DFT results

1. gaseous Ni(iPr-amd), name: (N,N'-diisopropylacetamidinato)nickel: B2GP-PLYP-D3(BJ)//ωB97X-D3(BJ) (remark: not checked against measurements) IE_v 6.50 eV, adiabatic ionization energy 6.32 eV, vertical EA 0.23 eV
2. gaseous (CH2SiH3)2, name: 1,4-disilabutane: PBE0-D3(BJ)//ωB97X-D3(BJ) IE_v 9.88 eV, adiabatic ionization energy 8.95 eV
3. gaseous ScI2(OH), name: hydroxodiiodoscandium: ωB97M-V//ωB97X-D3(BJ) (remark: not checked against measurements) IE_v 9.45 eV, adiabatic ionization energy (AIE) including structural rearrangement of the cation 8.92 eV, EA_adiab 1.66 eV
4. gaseous Mo(CNMe), name: (methyl isocyanide)molybdenum: r²SCAN-D4//ωB97X-D3(BJ) (remark: a ground state's spin is unsure) IE_v 6.54 eV
5. gaseous TiF4(SMe2), name: (dimethyl sulfide)tetrafluorotitanium: r²SCAN-D4//ωB97X-D3(BJ) (remark: not checked against measurements) IE_v 9.74 eV, adiabatic ionization energy (AIE) with the cation as a loose complex of fragments 8.71 eV, vertical EA 0.38 eV, EA_adiab 0.86 eV, anion VDE 1.56 eV
6. gaseous MgH(iPr), name: hydrido(isopropyl)magnesium: r²SCAN-D4//ωB97X-D3(BJ) (remark: not checked against measurements) IE_v 7.85 eV, adiabatic ionization energy 7.26 eV, EA_adiab 0.35 eV, anion VDE 0.75 eV
7. gaseous CBr3, name: tribromomethyl radical: CCSD(T)//ωB97X-D3(BJ) (remark: not checked against measurements) IE_v 8.10 eV, vertical EA 1.07 eV, EA_adiab 2.38 eV, anion VDE 3.29 eV
8. gaseous ReMe, name: methylrhenium: ωB97M-V//ωB97X-D3(BJ) IE_v 7.29 eV
9. gaseous SeCl(SH), name: chloro(sulfanyl)selenium: PBE0-D3(BJ)//ωB97X-D3(BJ) (remark: not checked against measurements) IE_v 9.22 eV, adiabatic ionization energy 8.85 eV, vertical EA 0.51 eV, EA_adiab 1.87 eV, anion VDE 3.34 eV
10. gaseous AlH2(OMe), name: dihydrido(methoxo)aluminium: PBE0-D3(BJ)//ωB97X-D3(BJ) (remark: not checked against measurements) IE_v 10.27 eV, adiabatic ionization energy 9.61 eV, EA_adiab 0.25 eV, anion VDE 0.98 eV
11. gaseous Mg(NH2)(OtBu), name: amido(tert-butoxo)magnesium: B2GP-PLYP-D3(BJ)//ωB97X-D3(BJ) (remark: not checked against measurements) IE_v 8.82 eV, adiabatic ionization energy (AIE) including structural rearrangement of the cation 8.56 eV, EA_adiab 0.28 eV, anion VDE 1.07 eV
12. gaseous As(NH2), name: amidoarsenic: r²SCAN-D4//ωB97X-D3(BJ) (remark: not checked against measurements; a ground state's spin is unsure) IE_v 7.89 eV, adiabatic ionization energy 7.59 eV, vertical EA 0.61 eV, EA_adiab 0.67 eV